[DFT-LDA] Pca2₁ HfO₂ with 6.25% Ce on the cation sites, (111) film at +1% biaxial strain, one quasi-random Hf30Ce2O64 cell, single domain, axis 1 the long one and 3 along the polarization as counted from fluorite (remark: not checked against measurements): elastic constant C11 = 387 GPa, elastic constant C22 = 402 GPa, elastic constant C33 = 390 GPa, elastic constant C23 = 136 GPa, elastic constant C13 = 123 GPa, elastic constant C12 = 155 GPa